DFT results

According to GGA-PBEsol, Y3In [#123] (remark: without LO-TO splitting) has a highest phonon wavenumber at q = 0 (without LO–TO splitting) of 151 1/cm.